| Compound | Symmetry | Theory | Elastic tensor component C44 [GPa] | ν_H | Longitudinal acoustic velocity (polycrystalline average) [km s⁻¹] | Isotropic aggregate V_S [km s⁻¹] | Θ_D (elastic) [K] |
|---|---|---|---|---|---|---|---|
| Cd4HgS4Se | R3m | Stillinger-Weber (force field) | 32.55 | 0.256 | 4.396 | 2.517 | 283.1 |